First-principles data

We ran LDA on Cd2Au3Si in R-3m (remark: doubtful: it includes the strain energy of another functional's geometry) and found that its formation energy from the elements is 0.0 eV per atom.

When GaAl2N3 in P3m1 (+2% biaxial strain parallel to (0001)) is calculated with r2SCAN, the lowest Γ-point phonon frequency excluding acoustic modes (imaginary reported as negative) is 152.3 cm^-1, the κl,avg (300 K) is 114.1 W/m·K, the in-plane (⊥ c) lattice thermal conductivity at 300 K is 135.7 W/m·K, the c-axis lattice thermal conductivity at 300 K is 71.01 W/m·K and the average lattice thermal conductivity of the isotopically pure crystal at 300 K is 120.1 W/m·K.

When CaPdO3 in P6322 is calculated with LDA (remark: doubtful: it includes the strain energy of another functional's geometry), the formation energy from the elements is -1.8 eV per atom.

We ran r2SCAN on Ba3LaY3O9 in R3 (remark: without LO-TO splitting) and found that its highest phonon wavenumber at q = 0 (without LO–TO splitting) is 643 cm^-1.

We ran rVV10 on gold(I) iodide (AuI) in C2/m (remark: without LO-TO splitting) and found that its highest phonon wavenumber at q = 0 (without LO–TO splitting) is 163 cm^-1.

When BaPtAl2 in R-3m is calculated with AM05, the formation energy from the elements is -0.7 eV per atom.

We ran r2SCAN on AlIn3P3Sb in Pm (remark: doubtful) and found that its hole effective mass (harmonic mean over directions) is 0.352 m_e.

We ran optB86b-vdW on Ru4Ni2Al3Ga3 in I4/mmm and found that its density of states within about 0.4 eV of the Fermi energy is 0.576 states/eV per atom.

We ran HISS on Mg2OS in Pmmn and found that its calculated band gap Eg is 5.0 eV.

When ordered YGa0.5Al0.5 in P4/mmm is calculated with WC, the density of states within about 0.2 eV of the Fermi energy is 0.408 states/eV per atom and the average vF is 4.912 10⁵ m/s.

When ScTiMo4 in F-43m (keeping the ScHfMo4 lattice) is calculated with vdW-DF, the calculated band gap Eg is 0.0 eV.

In the lab, BiO2 (C2/c) shows an optical gap of 2.0 eV (monoclinic, powder, UV-Vis diffuse reflectance). When bismuth dioxide (BiO2) in C2/c is calculated with HSE06 (remark: doubtful: this method may have relaxed the cell to another structure than the given one), the calculated min. direct gap is 2.344 eV.

We ran r2SCAN on Sr2Li2MgO2Se2 in I4/mmm and found that its crystal density is 4.270 g/cm3, its mean nearest-neighbour (NN) spacing is 2.393 Å, its length of lattice vector a is 4.088 Å, its lattice constant c is 18.77 Å and its average Li-site bond length (4 nearest neighbors) is 2.555 Å.

We ran SevenNet-0 (machine-learned potential) on CoZnSi in P21/m and found that its lowest Γ-point phonon frequency excluding acoustic modes (imaginary reported as negative) is 97.99 cm^-1.

When ordered In1.5Ga0.5Se3 in R3 is calculated with r2SCAN+D3(BJ)-ATM, the formation energy from the elements is -0.6 eV per atom.

We ran r2SCAN+D3(BJ) on Hf3Te2 in I4/mmm and found that its volume per atom is 25 A^3/atom.